{"formula": "a-Ga2O3", "case": "Ga atom (neighbours O at 1.87, 1.87, 1.88 and 1.91 Å; nearest metal Ga at 2.91 Å; 5.19 Å from the defect) at interstitial H (charge 0; as a hydroxyl; nearest metals Ga at 2.2 Å, Ga at 2.6 Å, Ga at 2.7 Å, Ga at 2.7 Å and Ga at 2.7 Å)", "xc": "LAK on r2SCAN geometries", "remark": "not checked against measurements; a learned potential made the glass; the isotropic part lacks core polarization; this form is never the stable one in HSE06", "isotropic ⁶⁹Ga hyperfine coupling [MHz]": 43.5, "principal ⁶⁹Ga hyperfine value (smallest in size) [MHz]": 41.7, "principal ⁶⁹Ga hyperfine value (middle in size) [MHz]": 42.2, "principal ⁶⁹Ga hyperfine value (largest in size) [MHz]": 46.6}
{"formula": "amorphous Ga-Zn oxide (Ga:Zn = 2:1)", "case": "Ga atom (neighbours O at 1.79, 1.89, 1.89 and 1.89 Å; nearest metal Ga at 2.84 Å; 4.25 Å from the defect) at an O vacancy (charge +1; the missing O was bonded to 3 Ga; nearest metals Ga at 1.8 Å, Ga at 1.9 Å, Ga at 2.7 Å, Ga at 3.4 Å and Zn at 3.4 Å)", "xc": "r2SCAN", "remark": "not checked against measurements; a learned potential made the glass; this method's Ga and In couplings were 30 to 70% too small in two measured radicals; the isotropic part lacks core polarization; this form is never the stable one in HSE06", "isotropic ⁶⁹Ga hyperfine coupling [MHz]": 95.0, "principal ⁶⁹Ga hyperfine value (smallest in size) [MHz]": 92.0, "principal ⁶⁹Ga hyperfine value (middle in size) [MHz]": 92.0, "principal ⁶⁹Ga hyperfine value (largest in size) [MHz]": 100}
{"formula": "amorphous In-Ga-Zn oxide (In:Ga:Zn = 1:3:6)", "case": "Ga atom (neighbours O at 1.84, 1.85 and 1.93 Å; nearest metal Zn at 2.99 Å; 1.85 Å from the defect) with the most spin in its sphere at an O vacancy (charge +1; the missing O was bonded to 2 Ga and 2 Zn; nearest metals Ga at 1.8 Å, Zn at 1.9 Å, Ga at 2.4 Å, Zn at 2.4 Å and Ga at 3.5 Å)", "xc": "r2SCAN", "remark": "not checked against measurements; a learned potential made the glass; this method's Ga and In couplings were 30 to 70% too small in two measured radicals; the isotropic part lacks core polarization; this form is never the stable one in HSE06", "isotropic ⁶⁹Ga hyperfine coupling [MHz]": 2504, "principal ⁶⁹Ga hyperfine value (smallest in size) [MHz]": 2430, "principal ⁶⁹Ga hyperfine value (middle in size) [MHz]": 2432, "principal ⁶⁹Ga hyperfine value (largest in size) [MHz]": 2649}
{"formula": "amorphous In-Ga-O with In:Ga = 1:5", "case": "Ga atom (neighbours O at 1.86, 1.89 and 1.89 Å; nearest metal Ga at 2.80 Å; 1.6 Å from the defect) with the most spin in its sphere at an O vacancy (charge +1; the missing O was bonded to 3 Ga; nearest metals Ga at 1.6 Å, Ga at 1.8 Å, Ga at 2.1 Å, Ga at 3.2 Å and Ga at 3.9 Å)", "xc": "HSE06 on r2SCAN geometries", "remark": "not checked against measurements; a learned potential made the glass; this method's Ga and In couplings were 30 to 70% too small in two measured radicals; the isotropic part lacks core polarization; this form is never the stable one in HSE06", "isotropic ⁶⁹Ga hyperfine coupling [MHz]": 1588, "principal ⁶⁹Ga hyperfine value (smallest in size) [MHz]": 1520, "principal ⁶⁹Ga hyperfine value (middle in size) [MHz]": 1524, "principal ⁶⁹Ga hyperfine value (largest in size) [MHz]": 1722}
{"formula": "amorphous Ga-Zn oxide (Ga:Zn = 1:1)", "case": "Ga atom (neighbours O at 1.84, 1.85, 1.87 and 1.89 Å; nearest metal Ga at 3.02 Å; 4.6 Å from the defect) at an O vacancy (charge +1; the missing O was bonded to 1 Ga and 2 Zn; nearest metals Ga at 1.6 Å, Zn at 1.9 Å, Zn at 1.9 Å, Zn at 3.4 Å and Zn at 3.5 Å)", "xc": "LAK on r2SCAN geometries", "remark": "not checked against measurements; a learned potential made the glass; the isotropic part lacks core polarization; this form is never the stable one in HSE06", "isotropic ⁶⁹Ga hyperfine coupling [MHz]": 78.7, "principal ⁶⁹Ga hyperfine value (smallest in size) [MHz]": 75.8, "principal ⁶⁹Ga hyperfine value (middle in size) [MHz]": 76.1, "principal ⁶⁹Ga hyperfine value (largest in size) [MHz]": 84.1}
{"formula": "a-InGaZnO4 model prepared by cooling at 270 K/ps", "case": "Ga atom (neighbours O at 1.84, 1.87 and 1.87 Å; nearest metal Zn at 3.16 Å; 1.81 Å from the defect) with the most spin in its sphere at an O vacancy (charge +1; the missing O was bonded to 1 In, 1 Ga and 2 Zn; nearest metals Ga at 1.8 Å, In at 2.1 Å, Zn at 2.3 Å, Zn at 2.5 Å and In at 3.6 Å)", "xc": "r2SCAN", "remark": "not checked against measurements; a learned potential made the glass; this method's Ga and In couplings were 30 to 70% too small in two measured radicals; the isotropic part lacks core polarization; this form is never the stable one in HSE06", "isotropic ⁶⁹Ga hyperfine coupling [MHz]": 1424, "principal ⁶⁹Ga hyperfine value (smallest in size) [MHz]": 1368, "principal ⁶⁹Ga hyperfine value (middle in size) [MHz]": 1373, "principal ⁶⁹Ga hyperfine value (largest in size) [MHz]": 1531}
{"formula": "amorphous In-Ga-Zn oxide (In:Ga:Zn = 1:3:2)", "case": "Ga atom (neighbours O at 1.83, 1.83, 1.87 and 1.88 Å; nearest metal Zn at 3.00 Å; 3.16 Å from the defect) at an O vacancy holding two H (charge +1; as two H on metals; the missing O was bonded to 1 In, 1 Ga and 2 Zn; nearest metals Ga at 1.7 Å, Zn at 1.9 Å, Zn at 2.3 Å, In at 2.8 Å and Zn at 3.5 Å)", "xc": "LAK on r2SCAN geometries", "remark": "a learned potential made the glass; the isotropic part lacks core polarization; this form is never the stable one in HSE06", "isotropic ⁶⁹Ga hyperfine coupling [MHz]": -34.9, "principal ⁶⁹Ga hyperfine value (smallest in size) [MHz]": -31.4, "principal ⁶⁹Ga hyperfine value (middle in size) [MHz]": -36.3, "principal ⁶⁹Ga hyperfine value (largest in size) [MHz]": -36.9}
{"formula": "amorphous Ga-Zn-O with Ga:Zn = 5:1", "case": "Ga atom (neighbours O at 1.87 and 1.87 Å; H at 1.68 Å; nearest metal Ga at 2.93 Å; 1.6 Å from the defect) with the most spin in its sphere at an O vacancy holding one H (charge 0; as H on metal; the missing O was bonded to 3 Ga; nearest metals Ga at 1.6 Å, Ga at 1.8 Å, Ga at 2.3 Å, Ga at 3.4 Å and Ga at 3.5 Å)", "xc": "r2SCAN", "remark": "not checked against measurements; a learned potential made the glass; this method's Ga and In couplings were 30 to 70% too small in two measured radicals; the isotropic part lacks core polarization; this form is never the stable one in HSE06", "isotropic ⁶⁹Ga hyperfine coupling [MHz]": 3980, "principal ⁶⁹Ga hyperfine value (smallest in size) [MHz]": 3894, "principal ⁶⁹Ga hyperfine value (middle in size) [MHz]": 3900, "principal ⁶⁹Ga hyperfine value (largest in size) [MHz]": 4147}
{"formula": "amorphous InGaZnO_x (In/Ga/Zn molar ratio 2/1/1)", "case": "Ga atom (neighbours O at 1.86 and 1.88 Å; H at 1.78 Å; nearest metal Zn at 2.97 Å; 1.78 Å from the defect) with the most spin in its sphere at an O vacancy holding one H (charge 0; as H on metal; the missing O was bonded to 1 In, 1 Ga and 1 Zn; nearest metals Zn at 2.0 Å, Ga at 2.2 Å, In at 2.2 Å, Ga at 3.0 Å and Zn at 3.5 Å)", "xc": "HSE06 on r2SCAN geometries", "remark": "not checked against measurements; a learned potential made the glass; the structure isn't a minimum in HSE06; it may ionize in a larger cell; this method's Ga and In couplings were 30 to 70% too small in two measured radicals; the isotropic part lacks core polarization; this form is never the stable one in HSE06", "isotropic ⁶⁹Ga hyperfine coupling [MHz]": 2880, "principal ⁶⁹Ga hyperfine value (smallest in size) [MHz]": 2807, "principal ⁶⁹Ga hyperfine value (middle in size) [MHz]": 2810, "principal ⁶⁹Ga hyperfine value (largest in size) [MHz]": 3023}
{"formula": "amorphous In-Ga oxide (In:Ga = 1:2)", "case": "Ga atom (neighbours O at 1.88, 1.94, 2.11 and 2.12 Å; nearest metal Ga at 2.87 Å; 1.88 Å from the defect) with the most spin in its sphere at an O vacancy (charge +1; the missing O was bonded to 2 In and 1 Ga; nearest metals Ga at 1.9 Å, In at 2.7 Å, Ga at 3.0 Å, Ga at 3.2 Å and In at 3.2 Å)", "xc": "LAK on r2SCAN geometries", "remark": "not checked against measurements; a learned potential made the glass; it may ionize in a larger cell; the isotropic part lacks core polarization; this form is never the stable one in HSE06", "isotropic ⁶⁹Ga hyperfine coupling [MHz]": 4059, "principal ⁶⁹Ga hyperfine value (smallest in size) [MHz]": 3983, "principal ⁶⁹Ga hyperfine value (middle in size) [MHz]": 3990, "principal ⁶⁹Ga hyperfine value (largest in size) [MHz]": 4205}
{"formula": "amorphous Ga-Zn-O with Ga:Zn = 1:5", "case": "Ga atom (neighbours O at 1.82, 1.82 and 1.83 Å; nearest metal Ga at 2.90 Å; 1.79 Å from the defect) at an O vacancy (charge +1; the missing O was bonded to 2 Ga and 1 Zn; nearest metals Ga at 1.8 Å, Ga at 2.0 Å, Zn at 2.6 Å, Zn at 3.0 Å and Zn at 3.4 Å)", "xc": "r2SCAN", "remark": "not checked against measurements; a learned potential made the glass; this method's Ga and In couplings were 30 to 70% too small in two measured radicals; the isotropic part lacks core polarization; this form is never the stable one in HSE06", "isotropic ⁶⁹Ga hyperfine coupling [MHz]": 551, "principal ⁶⁹Ga hyperfine value (smallest in size) [MHz]": 504, "principal ⁶⁹Ga hyperfine value (middle in size) [MHz]": 507, "principal ⁶⁹Ga hyperfine value (largest in size) [MHz]": 642}
{"formula": "amorphous In-Ga oxide (In:Ga = 1:1)", "case": "Ga atom (neighbours O at 1.86, 1.89 and 1.91 Å; nearest metal Ga at 3.13 Å; 1.99 Å from the defect) with the most spin in its sphere at an O vacancy (charge +1; the missing O was bonded to 3 Ga; nearest metals Ga at 2.0 Å, Ga at 2.0 Å, Ga at 2.4 Å, In at 3.4 Å and Ga at 3.7 Å)", "xc": "LAK on r2SCAN geometries", "remark": "not checked against measurements; a learned potential made the glass; it may ionize in a larger cell; the isotropic part lacks core polarization; this form is never the stable one in HSE06", "isotropic ⁶⁹Ga hyperfine coupling [MHz]": 3628, "principal ⁶⁹Ga hyperfine value (smallest in size) [MHz]": 3551, "principal ⁶⁹Ga hyperfine value (middle in size) [MHz]": 3551, "principal ⁶⁹Ga hyperfine value (largest in size) [MHz]": 3781}